Relaxed structures from a DFT study of Ti at the coherent interface of Rh(111) with Ru(0001)

They can include metastable forms and reference structures, such as a clean host or a free molecule. Learned potentials proposed many of the starting structures, and made any amorphous part.

A periodic cell (Rh83Ru48Ti), relaxed in r2SCAN with the first 24 atoms held:
132
Lattice="8.0618 4.6545 0 -8.0618 4.6545 0 1.3436 -0.7757 23.9322" pbc="T T T"
Ru -1.354 2.332 19.419
Ru 1.334 2.332 19.419
Ru 4.021 2.332 19.419
Ru -5.385 4.658 19.419
Ru -2.697 4.659 19.419
Ru -0.01 4.659 19.419
Ru 2.677 4.659 19.419
Ru 5.365 4.659 19.419
Ru 8.052 4.659 19.419
Ru -1.354 6.986 19.419
Ru 1.334 6.986 19.419
Ru 4.021 6.986 19.419
Rh -0.01 1.556 21.583
Rh 2.678 1.556 21.583
Rh -6.728 3.884 21.583
Rh -4.041 3.883 21.583
Rh -1.354 3.883 21.583
Rh 1.334 3.883 21.583
Rh 4.021 3.883 21.583
Rh 6.708 3.884 21.583
Rh -2.697 6.21 21.583
Rh -0.01 6.21 21.583
Rh 2.677 6.21 21.583
Rh 5.365 6.21 21.583
Rh 1.333 0.78 2.072
Rh -2.697 3.106 2.078
Rh -0.01 3.106 2.069
Rh 2.677 3.106 2.072
Rh 5.365 3.105 2.074
Rh -4.04 5.433 2.07
Rh -1.354 5.433 2.069
Rh 1.335 5.434 2.072
Rh 4.021 5.434 2.069
Rh 6.708 5.434 2.069
Rh -0.01 7.76 2.072
Rh 2.678 7.76 2.069
Rh 5.365 4.645 4.245
Rh -5.397 4.666 4.244
Rh 0.003 4.666 4.243
Rh -4.039 2.332 4.268
Rh -1.355 2.333 4.268
Rh 1.33 2.336 4.269
Rh 4.02 2.325 4.269
Rh -2.697 4.656 4.268
Rh 2.683 4.66 4.269
Rh 8.046 4.66 4.269
Rh -1.352 6.98 4.269
Rh 1.338 6.99 4.269
Rh -2.697 1.565 6.468
Rh -0.012 1.558 6.465
Rh 2.676 1.555 6.462
Rh -6.727 3.887 6.462
Rh -4.034 3.881 6.467
Rh -1.36 3.88 6.467
Rh 1.333 3.887 6.462
Rh 4.024 3.884 6.462
Rh 6.705 3.884 6.462
Rh -2.697 6.208 6.465
Rh -0.008 6.209 6.462
Rh 2.679 6.213 6.466
Ti -2.696 3.107 8.633
Rh -1.361 0.797 8.652
Rh 1.336 0.778 8.652
Rh -5.363 3.105 8.652
Rh -0.029 3.104 8.651
Rh 2.679 3.106 8.654
Rh 5.366 3.107 8.652
Rh -4.029 5.416 8.65
Rh -1.364 5.417 8.651
Rh 1.334 5.433 8.652
Rh 4.03 5.452 8.651
Rh -0.009 7.761 8.655
Rh -0.008 0.004 10.882
Rh -1.353 2.329 10.881
Rh 1.334 2.328 10.882
Rh 4.023 2.332 10.882
Rh -5.382 4.655 10.879
Rh -2.698 4.658 10.88
Rh -0.013 4.655 10.878
Rh 2.675 4.658 10.882
Rh 5.364 4.661 10.878
Rh -1.356 6.986 10.882
Rh 1.333 6.982 10.882
Rh 4.02 6.984 10.882
Ru 2.683 1.557 13.048
Ru -6.724 3.885 13.048
Ru 1.333 3.885 13.048
Ru 4.022 3.89 13.048
Ru 6.711 3.89 13.048
Ru -0.011 6.212 13.048
Ru -2.695 1.557 13.053
Ru -0.006 1.558 13.065
Ru -4.04 3.889 13.053
Ru -1.35 3.888 13.053
Ru -2.695 6.215 13.064
Ru 2.677 6.212 13.065
Ru -0.008 0.004 15.164
Ru -4.04 2.333 15.166
Ru -1.353 2.333 15.166
Ru 1.336 2.332 15.163
Ru 4.022 2.334 15.164
Ru -5.384 4.66 15.167
Ru -2.696 4.659 15.166
Ru -0.009 4.66 15.167
Ru 2.677 4.658 15.164
Ru 5.365 4.66 15.166
Ru -1.353 6.989 15.164
Ru 1.333 6.987 15.163
Ru -2.696 1.559 17.303
Ru -0.008 1.559 17.305
Ru 2.679 1.56 17.303
Ru -6.728 3.886 17.303
Ru -4.039 3.886 17.303
Ru -1.352 3.887 17.303
Ru 1.336 3.886 17.303
Ru 4.022 3.886 17.303
Ru 6.71 3.886 17.303
Ru -2.696 6.214 17.305
Ru -0.009 6.214 17.303
Ru 2.679 6.214 17.305
Rh -1.354 0.782 23.814
Rh 1.334 0.781 23.815
Rh 4.02 0.782 23.812
Rh -5.385 3.109 23.812
Rh -2.697 3.108 23.814
Rh -0.011 3.108 23.814
Rh 2.677 3.109 23.812
Rh 5.365 3.108 23.812
Rh 8.051 3.108 23.812
Rh -1.354 5.437 23.816
Rh 1.333 5.436 23.812
Rh 4.019 5.435 23.816

A periodic cell (Rh83Ru48Ti), relaxed in r2SCAN with the first 24 atoms held:
132
Lattice="8.0618 4.6545 0 -8.0618 4.6545 0 1.3436 -0.7757 23.9322" pbc="T T T"
Ru -1.354 2.332 19.419
Ru 1.334 2.332 19.419
Ru 4.021 2.332 19.419
Ru -5.385 4.658 19.419
Ru -2.697 4.659 19.419
Ru -0.01 4.659 19.419
Ru 2.677 4.659 19.419
Ru 5.365 4.659 19.419
Ru 8.052 4.659 19.419
Ru -1.354 6.986 19.419
Ru 1.334 6.986 19.419
Ru 4.021 6.986 19.419
Rh -0.01 1.556 21.583
Rh 2.678 1.556 21.583
Rh -6.728 3.884 21.583
Rh -4.041 3.883 21.583
Rh -1.354 3.883 21.583
Rh 1.334 3.883 21.583
Rh 4.021 3.883 21.583
Rh 6.708 3.884 21.583
Rh -2.697 6.21 21.583
Rh -0.01 6.21 21.583
Rh 2.677 6.21 21.583
Rh 5.365 6.21 21.583
Rh 1.335 0.777 2.074
Rh -2.697 3.105 2.071
Rh -0.01 3.105 2.072
Rh 2.678 3.106 2.071
Rh 5.365 3.105 2.071
Rh -4.041 5.433 2.071
Rh -1.354 5.434 2.074
Rh 1.334 5.433 2.07
Rh 4.02 5.432 2.074
Rh 6.708 5.433 2.072
Rh -0.01 7.76 2.071
Rh 2.678 7.76 2.071
Rh -1.354 2.331 4.269
Rh 1.333 2.331 4.262
Rh 4.021 2.331 4.266
Rh -5.386 4.659 4.264
Rh -2.697 4.658 4.263
Rh -0.01 4.658 4.262
Rh 2.679 4.659 4.264
Rh 5.365 4.658 4.262
Rh 8.052 4.659 4.262
Rh -1.353 6.983 4.266
Rh 1.334 6.985 4.265
Rh 4.022 6.985 4.263
Rh -4.052 3.89 6.437
Rh 1.346 3.89 6.437
Rh 6.708 3.871 6.438
Rh -2.695 1.557 6.46
Rh -0.012 1.557 6.46
Rh 2.673 1.56 6.462
Rh -1.354 3.881 6.459
Rh 4.026 3.885 6.462
Rh -2.698 6.205 6.462
Rh -0.009 6.205 6.462
Rh 2.682 6.214 6.462
Rh 1.328 8.54 6.461
Rh -1.353 0.781 8.66
Rh 1.333 0.778 8.655
Rh -2.694 3.104 8.66
Rh -0.011 3.104 8.659
Rh 2.678 3.107 8.652
Rh 5.368 3.104 8.652
Rh -4.042 5.431 8.652
Rh -1.353 5.431 8.655
Rh 1.336 5.431 8.652
Rh 4.022 5.432 8.655
Rh -0.011 7.758 8.652
Rh 2.678 7.761 8.652
Ti -1.354 2.331 10.799
Rh -0.02 0.02 10.885
Rh -4.023 2.333 10.886
Rh 1.315 2.333 10.885
Rh 4.021 2.331 10.883
Rh -2.689 4.641 10.884
Rh -0.019 4.642 10.885
Rh -5.386 4.66 10.887
Rh 2.678 4.659 10.887
Rh 5.374 4.674 10.884
Rh -1.354 6.986 10.887
Rh 1.333 6.986 10.884
Ru 2.678 1.561 13.049
Ru -6.728 3.886 13.049
Ru -4.03 3.882 13.043
Ru 1.326 3.882 13.043
Ru 4.025 3.887 13.049
Ru 6.71 3.896 13.044
Ru -2.697 6.213 13.049
Ru -0.008 6.213 13.049
Ru 2.679 6.215 13.049
Ru -2.696 1.559 13.063
Ru -0.009 1.559 13.062
Ru -1.352 3.886 13.063
Ru -4.044 2.338 15.172
Ru -1.353 2.333 15.152
Ru 1.338 2.338 15.171
Ru 4.022 2.333 15.165
Ru -5.384 4.659 15.163
Ru -2.703 4.66 15.171
Ru -0.003 4.66 15.171
Ru 2.678 4.66 15.163
Ru 5.368 4.654 15.171
Ru 8.05 4.654 15.172
Ru -1.353 6.988 15.163
Ru 1.334 6.987 15.166
Ru -2.694 1.56 17.304
Ru -0.011 1.56 17.304
Ru 2.681 1.558 17.307
Ru -6.724 3.885 17.306
Ru -4.039 3.886 17.302
Ru -1.352 3.884 17.304
Ru 1.334 3.885 17.301
Ru 4.02 3.885 17.307
Ru 6.709 3.886 17.302
Ru -2.696 6.216 17.307
Ru -0.009 6.215 17.307
Ru 2.676 6.213 17.306
Rh 1.334 0.781 23.813
Rh 4.02 0.781 23.814
Rh -5.385 3.108 23.814
Rh -2.698 3.108 23.813
Rh -0.01 3.108 23.813
Rh 2.676 3.108 23.813
Rh 5.364 3.108 23.814
Rh 8.052 3.108 23.813
Rh -1.354 5.436 23.815
Rh 1.333 5.435 23.814
Rh 4.02 5.435 23.815
Rh 6.708 5.435 23.812

A slab (Rh83Ru48Ti), relaxed in r2SCAN with the first 24 atoms held:
132
Lattice="8.0618 4.6545 0 -8.0618 4.6545 0 0 0 34.64" pbc="T T F"
Ru -0.002 0.003 12.831
Ru -4.033 2.33 12.831
Ru -1.346 2.33 12.831
Ru 1.341 2.33 12.831
Ru 4.029 2.33 12.831
Ru -5.377 4.657 12.831
Ru -2.689 4.657 12.831
Ru -0.002 4.657 12.831
Ru 2.685 4.657 12.831
Ru 5.372 4.657 12.831
Ru -1.346 6.984 12.831
Ru 1.341 6.984 12.831
Rh -2.69 1.555 14.995
Rh -0.002 1.554 14.995
Rh 2.685 1.555 14.995
Rh -6.721 3.882 14.995
Rh -4.033 3.881 14.995
Rh -1.346 3.881 14.995
Rh 1.341 3.881 14.995
Rh 4.029 3.881 14.995
Rh 6.716 3.882 14.995
Rh -2.689 6.209 14.995
Rh -0.002 6.209 14.995
Rh 2.685 6.209 14.995
Ru -2.687 1.555 6.505
Ru 0 1.555 6.505
Ru 2.687 1.555 6.505
Ru -6.718 3.882 6.505
Ru -4.031 3.882 6.505
Ru -1.344 3.882 6.505
Ru 1.343 3.882 6.505
Ru 4.03 3.882 6.505
Ru 6.718 3.882 6.505
Ru -2.688 6.21 6.505
Ru 0 6.21 6.505
Ru 2.687 6.21 6.505
Ru -0.001 0.003 8.566
Ru -4.032 2.33 8.566
Ru -1.345 2.33 8.566
Ru 1.342 2.33 8.566
Ru 4.03 2.33 8.565
Ru -5.376 4.658 8.566
Ru -2.688 4.657 8.566
Ru -0.001 4.657 8.566
Ru 2.686 4.657 8.566
Ru 5.373 4.657 8.566
Ru -1.345 6.985 8.566
Ru 1.342 6.985 8.566
Ru -2.69 1.554 10.712
Ru -0.003 1.554 10.712
Ru 2.684 1.554 10.712
Ru -6.721 3.881 10.712
Ru -4.034 3.881 10.712
Ru -1.346 3.881 10.712
Ru 1.341 3.881 10.711
Ru 4.028 3.881 10.712
Ru 6.715 3.881 10.712
Ru -2.69 6.208 10.712
Ru -0.003 6.208 10.712
Ru 2.685 6.208 10.712
Rh -1.346 0.779 17.224
Rh 1.342 0.778 17.226
Rh -5.377 3.106 17.222
Rh -2.689 3.106 17.224
Rh -0.003 3.105 17.224
Rh 2.685 3.106 17.223
Rh 5.372 3.105 17.222
Rh -4.034 5.433 17.222
Rh -1.346 5.434 17.226
Rh 1.342 5.433 17.223
Rh 4.027 5.432 17.226
Rh -0.003 7.759 17.222
Rh -0.003 0.003 19.413
Rh -1.348 2.329 19.421
Rh 1.339 2.328 19.413
Rh 4.027 2.329 19.417
Rh -5.377 4.655 19.419
Rh -2.69 4.657 19.413
Rh -0.005 4.657 19.413
Rh 2.681 4.655 19.42
Rh 5.37 4.657 19.413
Rh -1.348 6.985 19.42
Rh 1.34 6.983 19.417
Rh 4.027 6.982 19.413
Rh -2.69 1.554 21.616
Rh -0.008 1.554 21.615
Rh 2.679 1.555 21.613
Rh -4.046 3.885 21.595
Rh -1.349 3.877 21.615
Rh 1.347 3.885 21.595
Rh 4.029 3.881 21.613
Rh -2.693 6.203 21.613
Rh -0.005 6.203 21.613
Rh 2.685 6.209 21.613
Rh -1.349 8.523 21.595
Rh 1.335 8.536 21.613
Rh -1.35 0.783 23.819
Rh 1.331 0.779 23.82
Rh -2.687 3.1 23.819
Rh -0.014 3.099 23.819
Rh 2.68 3.103 23.821
Rh 5.368 3.104 23.821
Rh -4.037 5.43 23.821
Rh -1.35 5.424 23.82
Rh 1.337 5.43 23.821
Rh 4.03 5.434 23.82
Rh -0.007 7.758 23.821
Rh 2.682 7.758 23.821
Rh -0.02 0.023 25.997
Rh -4.011 2.329 25.996
Rh 1.311 2.328 25.996
Rh 4.024 2.327 25.99
Rh -2.681 4.632 25.997
Rh -0.019 4.632 25.996
Rh -5.382 4.656 25.989
Rh 2.682 4.655 25.99
Rh 5.382 4.677 25.996
Rh -1.35 6.98 25.989
Rh 1.337 6.982 25.99
Ti -1.351 2.328 26.084
Rh -4.035 3.874 28.144
Rh 1.328 3.874 28.146
Rh 4.015 3.871 28.137
Rh 6.708 3.883 28.144
Rh -5.374 6.203 28.136
Rh -2.699 6.216 28.136
Rh -0.006 6.214 28.136
Rh 2.669 6.203 28.137
Rh 1.343 8.525 28.136
Rh -2.688 1.555 28.159
Rh -0.017 1.556 28.16
Rh -1.352 3.868 28.16

A slab (Rh84Ru48Ti), relaxed in r2SCAN with the first 24 atoms held:
133
Lattice="8.0618 4.6545 0 -8.0618 4.6545 0 0 0 34.64" pbc="T T F"
Ru -0.002 0.003 12.831
Ru -4.033 2.33 12.831
Ru -1.346 2.33 12.831
Ru 1.341 2.33 12.831
Ru 4.029 2.33 12.831
Ru -5.377 4.657 12.831
Ru -2.689 4.657 12.831
Ru -0.002 4.657 12.831
Ru 2.685 4.657 12.831
Ru 5.372 4.657 12.831
Ru -1.346 6.984 12.831
Ru 1.341 6.984 12.831
Rh -2.69 1.555 14.995
Rh -0.002 1.554 14.995
Rh 2.685 1.555 14.995
Rh -6.721 3.882 14.995
Rh -4.033 3.881 14.995
Rh -1.346 3.881 14.995
Rh 1.341 3.881 14.995
Rh 4.029 3.881 14.995
Rh 6.716 3.882 14.995
Rh -2.689 6.209 14.995
Rh -0.002 6.209 14.995
Rh 2.685 6.209 14.995
Ti 1.343 2.331 4.73
Ru -0.067 1.517 6.446
Ru 1.342 3.96 6.446
Ru -5.308 6.17 6.446
Ru -4.022 3.888 6.502
Ru -1.351 3.886 6.495
Ru 4.037 3.886 6.497
Ru 6.707 3.889 6.503
Ru -2.69 6.197 6.503
Ru 0.009 6.214 6.502
Ru 2.675 6.214 6.503
Ru 5.374 6.197 6.503
Ru 1.343 8.529 6.495
Ru -4.033 2.33 8.568
Ru -1.346 2.341 8.577
Ru 1.342 2.33 8.579
Ru 4.029 2.341 8.578
Ru -8.054 4.651 8.577
Ru -5.385 4.651 8.577
Ru -2.696 4.661 8.564
Ru -0.012 4.652 8.577
Ru 2.695 4.652 8.578
Ru 5.38 4.662 8.565
Ru -1.346 6.985 8.568
Ru 1.341 6.977 8.564
Ru -2.691 1.554 10.711
Ru -0.005 1.552 10.706
Ru 2.686 1.552 10.708
Ru -6.721 3.883 10.722
Ru -4.033 3.88 10.711
Ru -1.344 3.88 10.722
Ru 1.34 3.883 10.707
Ru 4.027 3.88 10.721
Ru 6.715 3.88 10.711
Ru -2.689 6.209 10.71
Ru -0.004 6.209 10.711
Ru 2.686 6.209 10.71
Rh -1.347 0.777 17.224
Rh 1.341 0.778 17.224
Rh -5.377 3.105 17.224
Rh -2.69 3.105 17.224
Rh -0.003 3.106 17.224
Rh 2.685 3.106 17.224
Rh 5.372 3.105 17.224
Rh -4.032 5.432 17.224
Rh -1.346 5.433 17.224
Rh 1.341 5.434 17.224
Rh 4.028 5.433 17.224
Rh -0.003 7.76 17.224
Rh -1.348 2.328 19.416
Rh 1.34 2.328 19.415
Rh 4.027 2.328 19.416
Rh -5.379 4.655 19.416
Rh -2.691 4.656 19.417
Rh -0.004 4.656 19.416
Rh 2.683 4.656 19.416
Rh 5.37 4.655 19.417
Rh 8.057 4.655 19.416
Rh -1.348 6.983 19.416
Rh 1.339 6.983 19.417
Rh 4.027 6.983 19.416
Rh -0.005 1.552 21.61
Rh 2.682 1.552 21.61
Rh -4.036 3.879 21.61
Rh -1.349 3.879 21.61
Rh 1.339 3.879 21.61
Rh 4.026 3.879 21.61
Rh 6.713 3.879 21.61
Rh -2.692 6.207 21.61
Rh -0.005 6.206 21.61
Rh 2.682 6.206 21.61
Rh 5.37 6.207 21.61
Rh 1.339 8.534 21.61
Rh 1.337 0.775 23.815
Rh -2.694 3.103 23.815
Rh -0.006 3.103 23.815
Rh 2.681 3.103 23.815
Rh 5.368 3.103 23.815
Rh -4.037 5.43 23.815
Rh -1.35 5.43 23.815
Rh 1.337 5.43 23.815
Rh 4.024 5.43 23.815
Rh 6.711 5.43 23.815
Rh -0.007 7.757 23.815
Rh 2.681 7.757 23.815
Rh -1.349 2.327 25.993
Rh 1.338 2.327 25.993
Rh 4.025 2.327 25.993
Rh -5.381 4.655 25.993
Rh -2.693 4.654 25.993
Rh -0.006 4.654 25.993
Rh 2.681 4.654 25.993
Rh 5.369 4.654 25.993
Rh 8.056 4.654 25.993
Rh -1.349 6.982 25.993
Rh 1.338 6.982 25.993
Rh 4.025 6.982 25.993
Rh -0.009 1.55 28.146
Rh 2.678 1.55 28.146
Rh -4.04 3.877 28.146
Rh -1.353 3.877 28.146
Rh 1.335 3.877 28.146
Rh 4.022 3.877 28.146
Rh 6.709 3.877 28.146
Rh -2.696 6.204 28.146
Rh -0.009 6.204 28.146
Rh 2.678 6.204 28.146
Rh 5.365 6.204 28.146
Rh 1.335 8.531 28.146

A slab (Rh84Ru48Ti), relaxed in r2SCAN with the first 24 atoms held:
133
Lattice="8.0618 4.6545 0 -8.0618 4.6545 0 0 0 34.64" pbc="T T F"
Ru -0.002 0.003 12.831
Ru -4.033 2.33 12.831
Ru -1.346 2.33 12.831
Ru 1.341 2.33 12.831
Ru 4.029 2.33 12.831
Ru -5.377 4.657 12.831
Ru -2.689 4.657 12.831
Ru -0.002 4.657 12.831
Ru 2.685 4.657 12.831
Ru 5.372 4.657 12.831
Ru -1.346 6.984 12.831
Ru 1.341 6.984 12.831
Rh -2.69 1.555 14.995
Rh -0.002 1.554 14.995
Rh 2.685 1.555 14.995
Rh -6.721 3.882 14.995
Rh -4.033 3.881 14.995
Rh -1.346 3.881 14.995
Rh 1.341 3.881 14.995
Rh 4.029 3.881 14.995
Rh 6.716 3.882 14.995
Rh -2.689 6.209 14.995
Rh -0.002 6.209 14.995
Rh 2.685 6.209 14.995
Ti 1.337 0.785 4.701
Ru -0.049 1.582 6.445
Ru 2.733 1.581 6.447
Ru 1.343 8.483 6.445
Ru -2.691 1.562 6.504
Ru -4.03 3.881 6.481
Ru -1.352 3.881 6.502
Ru 1.343 3.885 6.481
Ru 4.038 3.88 6.504
Ru 6.715 3.881 6.481
Ru -2.687 6.217 6.504
Ru 0.004 6.204 6.504
Ru 2.68 6.204 6.502
Ru -0.004 0.002 8.575
Ru -1.36 2.339 8.617
Ru 1.341 2.332 8.575
Ru 4.044 2.339 8.618
Ru -0.005 4.649 8.554
Ru 2.688 4.649 8.554
Ru -5.375 4.656 8.575
Ru -2.695 4.664 8.554
Ru 5.378 4.664 8.555
Ru -1.337 6.986 8.554
Ru 1.342 6.967 8.617
Ru 4.021 6.986 8.554
Ru 0 1.552 10.706
Ru 2.682 1.552 10.706
Ru -6.721 3.884 10.706
Ru -4.035 3.882 10.713
Ru -1.347 3.889 10.713
Ru 1.341 3.88 10.713
Ru 4.029 3.888 10.713
Ru 6.717 3.882 10.713
Ru -2.683 6.206 10.713
Ru -0.009 6.204 10.713
Ru 2.691 6.204 10.713
Ru 5.365 6.205 10.713
Rh -1.346 0.778 17.224
Rh 1.341 0.778 17.225
Rh -5.377 3.106 17.224
Rh -2.689 3.105 17.224
Rh -0.002 3.106 17.224
Rh 2.684 3.106 17.224
Rh 5.371 3.105 17.224
Rh -4.034 5.432 17.224
Rh -1.346 5.433 17.224
Rh 1.341 5.433 17.224
Rh 4.028 5.433 17.224
Rh -0.003 7.76 17.224
Rh -1.349 2.329 19.416
Rh 1.339 2.329 19.417
Rh 4.027 2.329 19.416
Rh -5.378 4.656 19.417
Rh -2.691 4.656 19.417
Rh -0.004 4.656 19.417
Rh 2.683 4.656 19.417
Rh 5.37 4.656 19.417
Rh 8.057 4.656 19.417
Rh -1.348 6.983 19.417
Rh 1.339 6.982 19.416
Rh 4.027 6.983 19.417
Rh -0.005 1.552 21.611
Rh 2.682 1.552 21.611
Rh -4.036 3.88 21.611
Rh -1.349 3.88 21.611
Rh 1.339 3.879 21.611
Rh 4.026 3.88 21.611
Rh 6.713 3.88 21.611
Rh -2.693 6.207 21.611
Rh -0.005 6.207 21.611
Rh 2.682 6.207 21.611
Rh 5.369 6.207 21.611
Rh 1.338 8.534 21.611
Rh 1.337 0.776 23.817
Rh -2.694 3.103 23.816
Rh -0.007 3.103 23.816
Rh 2.681 3.103 23.816
Rh 5.368 3.103 23.816
Rh -4.037 5.43 23.816
Rh -1.35 5.43 23.816
Rh 1.337 5.43 23.816
Rh 4.024 5.43 23.816
Rh 6.711 5.43 23.816
Rh -0.007 7.757 23.816
Rh 2.681 7.757 23.816
Rh -1.35 2.327 25.994
Rh 1.338 2.328 25.994
Rh 4.025 2.328 25.994
Rh -5.381 4.655 25.994
Rh -2.693 4.655 25.994
Rh -0.006 4.655 25.994
Rh 2.681 4.655 25.994
Rh 5.368 4.655 25.994
Rh 8.056 4.655 25.994
Rh -1.35 6.982 25.994
Rh 1.337 6.982 25.994
Rh 4.025 6.982 25.994
Rh -0.009 1.55 28.147
Rh 2.678 1.55 28.147
Rh -4.04 3.877 28.147
Rh -1.353 3.877 28.147
Rh 1.334 3.877 28.147
Rh 4.022 3.877 28.147
Rh 6.709 3.877 28.147
Rh -2.696 6.204 28.147
Rh -0.009 6.204 28.147
Rh 2.678 6.204 28.147
Rh 5.365 6.204 28.147
Rh 1.335 8.532 28.147
